Cu2BaF6 (P2_1/m) by r2SCAN => hole effective mass along [010] 30 m₀
KCeAgTe3 (P21/m) by r2SCAN+rVV10 => hole effective mass along [010] 0.36 m₀, mh at 4° to [100] 5.7 m₀, hole effective mass mh* at 4° from the (001) normal 46 m₀